Within rev-vdW-DF2, an ordered monolayer of the alkyne C20H38 (R-C≡CH → RCC* + ½ H2, R = octadecyl) on clean Ru(0001) (areal density 3.97 nm⁻², 1-molecule supercell) (remark: this kind of calculation missed its lab check; such changes were mostly too negative) is found to have a work function change upon coating of -1.28 eV. an isolated pair of neutral V and Zr atoms (lowest electronic state found, classical scattering by the repulsive part of the potential, by centre-of-mass energy) was studied in scalar-relativistic ωB97M-V (remark: not checked against measurements), where its cross section for momentum transfer at an energy of 100 eV equals 3.72 Å², its cross section for momentum transfer at an energy of 300 eV equals 2.39 Å², its cross section for momentum transfer at an energy of 1000 eV equals 1.32 Å² and its cross section for momentum transfer at an energy of 3000 eV equals 0.660 Å². the gas-phase reaction Sc(NEtMe)3 + H2O → Sc(NEtMe)2(OH) + HNEtMe was studied in ωB97M(2)//ωB97M-V (remark: not checked against measurements; the saddle lies below the separated products; the reactants first form a complex; the barrier from the reactants' complex may be much higher), where its enthalpy of activation at 298 K (one step, relative to separated reactants) equals -88.8 kJ/mol. A C atom (in C5H9O2; bonded to H, O and 2 C) of reacted acetylacetone (enol) (turned into C5H9O2 (with H from the slab, on Si)) on Si0.5Ge0.5(100)-(2×1), with one H on each dimer atom (coverage 0.82 per nm²) was studied in HSE06 ΔSCF on r2SCAN+rVV10 geometries (remark: not checked against measurements; one random arrangement of the alloy; other products may be lower), where its ΔEb(C 1s) relative to the C site in an isolated Hacac molecule bonded to O and 2 C (non-H neighbors at 1.31, 1.38 and 1.49 Å) equals -2.00 eV.